Computed values

Crystal & Case & Theory & Remark & Result \\
\hline
silanol-terminated alpha-cristobalite SiO2 (101) surface, 4.9 OH nm⁻², all single silanols & etch step (*NH)3SiF + CH3F(g) → (*NH)2SiF2 + *NH(CH3) (CH3F breaking the Si-N back bond; NH in place of three of the site's O neighbours), 1.63 nm² cell & transition-state theory on r2SCAN+rVV10 & this method missed its lab check on barriers & log10 of the rate per vacant site in s⁻¹ for barrier crossing from the gas phase, 1 Torr and 25 °C -36.3; log10 of the rate per vacant site in s⁻¹ for barrier crossing from the gas phase, 1 Torr and 250 °C -20.1; log10 of the rate per vacant site in s⁻¹ for barrier crossing from the gas phase, 1 Torr and 600 °C -11.3; log10 of the rate constant (s⁻¹) from the adsorbed state at 25 °C -32.2; log10 of the rate constant (s⁻¹) from the adsorbed state at 250 °C -13.7; log10 of the rate constant (s⁻¹) from the adsorbed state at 600 °C -3.8 \\
otherwise H-covered Ge(110) & reaction SiHCl3(g) → SiCl3* + H* (dissociative adsorption) at two bonded surface atoms (bare Ge and bare Ge), 1.36 nm² cell & transition-state theory on r2SCAN+rVV10 & this method missed its lab check on barriers & log₁₀ of the rate of crossing the barrier from the gas, per free site, in s⁻¹, at p = 1 Torr and T = 300 °C -3.6; log₁₀ of the rate of crossing the barrier from the gas, per free site, in s⁻¹, at p = 1 Torr and T = 400 °C -2.9; log₁₀ of the rate of crossing the barrier from the gas, per free site, in s⁻¹, at p = 1 Torr and T = 500 °C -2.4; log10 of the rate constant in s⁻¹ from the adsorbed state at 300 °C 4.4; log10 of the rate constant in s⁻¹ from the adsorbed state at 400 °C 5.5; log10 of the rate constant in s⁻¹ from the adsorbed state at 500 °C 6.3 \\